Simulation summary

- low-cristobalite SiO₂(101) (single-silanol coverage: 4.9 nm⁻²), band of the symmetric C-H stretch of CH3 bonded to O (3 modes per cell) at the reacting site before the step O-Hf(OMe)3* → O-HfH(OMe)2* + H2C=O (earlier: Hf(OMe)4 monomer binds at O-H and loses OMe as MeOH), A_cell = 1.6 nm²: r2SCAN+rVV10 (remark: such values missed their lab check in r2SCAN+rVV10) harmonic wavenumber (intensity-weighted mean) 2987 cm-1, anharmonic wavenumber (Morse estimate) 2855 cm-1, harmonic wavenumber with D in place of H 2138 cm-1
- GaN(10-10), with one NH2 on each top Ga and one H on each top N, gain peak (mostly the symmetric N-H stretch of weakly hydrogen-bonded NH2 bonded to Ga) in the infrared difference spectrum (after less before, reacting groups only, field normal to the surface, 20 cm-1 line width) of the step N-H* + HfCl4 → N-HfCl3* + HCl, 1.0 nm² cell: r2SCAN+rVV10 (remark: the product may have lower forms) harmonic wavenumber 3448 cm-1
- Ru(0001) surface with a (2×2) overlayer of O in hcp hollows at 0.25 ML coverage, band of the antisymmetric Hf-N stretch of N bonded to two C and Hf (mixed with the skeletal bend at N bonded to two C and Hf; rock of CH3 bonded to N; one mode per cell) at the reacting site after the step Hf(NMe2)4 → Hf(NMe2)3* + NMe2*, A_cell = 1.0 nm²: DFT-PBEsol (remark: such values missed their lab check in r2SCAN+rVV10; the product may have lower forms) harmonic wavenumber 511 cm-1
- Ir(111), with a quarter layer of O in fcc hollows (2×2), band of the C-H stretch of CH2 bonded to two C (the 3rd highest in wavenumber of 3 such; one mode per cell) at the reacting site after the step Ru(EtCp)2 → C14H17Ru* + H* (Ru(EtCp)2 dissociates at a C-H bond of an ethyl's CH3), A_cell = 1.0 nm²: r2SCAN+rVV10 (remark: such values missed their lab check in r2SCAN+rVV10; the product may have lower forms) harmonic wavenumber 2779 cm-1, anharmonic wavenumber (Morse estimate) 2610 cm-1, harmonic wavenumber with D in place of H 2037 cm-1
- bare (0001) facet of β-phase Si₃N₄, band of the C-H stretch of CH3 bonded to Si (the higher in wavenumber of 2 such; one mode per cell) at the reacting site after the step SiMe3(NMe2) → SiMe3* + NMe2*, A_cell = 1.5 nm²: DFT-PBEsol (remark: such values missed their lab check in r2SCAN+rVV10; the product may have lower forms) harmonic wavenumber 3052 cm-1
- 2H-MoS₂ (#194), fluorine on the sulfur site paired with oxygen on the sulfur site, 2H polytype, at the measured lattice, charge -1, Cs symmetry, local vibrational mode: the 2nd highest of 4: DFT-r2SCAN (remark: may lie within the host's longitudinal optical band) harmonic wavenumber 504 cm-1
- wurtzite AlN, boron on the aluminum site paired with calcium on the aluminum site, charge +1, C1 symmetry, local vibrational mode: the 2nd highest of 2: DFT-r2SCAN (remark: may lie within the host's longitudinal optical band) harmonic wavenumber 940 cm-1, harmonic wavenumber (¹⁰B in place of ¹¹B at the defect's B) 965 cm-1
- Si(001)-2×1 with adsorbed H on all spectator sites, band of the umbrella of SiH3 bonded to Ge (one mode per cell) at the reacting site after the step SiH3CH3(g) → SiH3* + CH3* (at the two atoms of one dimer (bare Si and bare Ge)), A_cell = 2.4 nm²: DFT-PBEsol (remark: the product may have lower forms) harmonic wavenumber 802 cm-1
- amorphous InGaZnO₄ surface carrying 6.9 × 10¹⁴ OH/cm², band of the antisymmetric Zn-O stretch of O bonded to Al and two Zn (mixed with the skeletal bend at Al bonded to two Cl and two O; one mode per cell) at the reacting site before the step O-AlCl2* + H2O → O-AlCl(OH)* + HCl (earlier: AlCl3 monomer binds at O-H and loses Cl as HCl), A_cell = 1.2 nm²: r2SCAN+rVV10 (remark: such values missed their lab check in r2SCAN+rVV10; one small patch, and a learned potential made the glass) harmonic wavenumber 474 cm-1, harmonic wavenumber with D in place of H 472 cm-1
- bare Mo(110), band of the umbrella of CH3 bonded to three Mo (mixed with the antisymmetric deformation of CH3 bonded to three Mo; one mode per cell) at the reacting site after the step NMe2* → NMe* + CH3* (earlier: NMe2 is adsorbed alone), 1.1 nm² cell: r2SCAN+rVV10 (remark: such values missed their lab check in r2SCAN+rVV10; the product may have lower forms) harmonic wavenumber 1253 cm-1, harmonic wavenumber with D in place of H 927 cm-1
- hydroxylated monoclinic HfO₂(1̄11) with terminal and bridging OH densities of 2.3 and 2.3 nm⁻² respectively, band of the antisymmetric Mo-O stretch of O bonded to Hf and Mo (2 modes per cell) at the reacting site before the step O-H* + O-MoO2Cl* → (O)2MoO2* + HCl (earlier: MoO2Cl2 binds at O-H and loses Cl as HCl), A_cell = 1.3 nm²: r2SCAN+rVV10 (remark: such values missed their lab check in r2SCAN+rVV10; other bonds also changed, which the equation doesn't show) harmonic wavenumber (intensity-weighted mean) 820 cm-1, harmonic wavenumber with D in place of H 824 cm-1
- 4H-SiC, boron on the silicon site paired with a carbon-on-silicon antisite, 4H polytype, charge 0, C1 symmetry, local vibrational mode: the 3rd highest of 5 found about its light atoms, mostly of atoms other than the defect's C and B, in a phonon gap: DFT-r2SCAN (remark: its lab check passed, but had no case like this; further local modes may be missing) harmonic wavenumber 698 cm-1, harmonic wavenumber (¹⁰B in place of ¹¹B at the defect's B) 699 cm-1, harmonic wavenumber (¹³C in place of ¹²C at a C 1.64 Å from the defect's B) 686 cm-1
- zincite (ZnO), silicon on the zinc site paired with a zinc-site vacancy, charge 0, C1 symmetry, local vibrational mode: the 2nd highest of 5 found about its light atoms, mainly a stretch of O-Si: PBEsol at r2SCAN's lattice (remark: its lab check passed, but had no case like this; further local modes may be missing) harmonic wavenumber 788 cm-1
- α-Al₂O₃, silicon on the aluminum site paired with silicon on the aluminum site, charge -2, C3 symmetry, local vibrational mode: the 2nd highest of 2: HSE06 at r2SCAN's lattice (remark: its lab check passed, but had no case like this; may lie within the host's longitudinal optical band) harmonic wavenumber 931 cm-1
- bixbyite Y₂O₃, aluminum on the yttrium site paired with fluorine on the oxygen site, charge -1, C1 symmetry, local vibrational mode: the 2nd highest of 2: DFT-r2SCAN (remark: its lab check passed, but had no case like this; the structure may be metastable in r2SCAN; may lie within the host's longitudinal optical band) harmonic wavenumber 655 cm-1, harmonic wavenumber (¹⁸O in place of ¹⁶O at an O 1.82 Å from the defect's Al) 639 cm-1
- clean W(110) surface, band of the bend of CH bonded to two C and W (mixed with the bend of CH bonded to two C and three W; C-C stretch of CH bonded to two C and W; the higher in wavenumber of 2 such; one mode per cell) at the reacting site after the step RuCp2 → Ru(C5H5)* + C5H5*, A_cell = 1.1 nm²: rev-vdW-DF2 (remark: such values missed their lab check in r2SCAN+rVV10; the product may have lower forms) harmonic wavenumber 982 cm-1
- m-ZrO₂, titanium on the zirconium site paired with a native oxygen interstitial, charge +1, C1 symmetry, local vibrational mode: the only one, mainly a stretch of O-O: HSE06 at r2SCAN's lattice (remark: its lab check passed, but had no case like this) harmonic wavenumber 1138 cm-1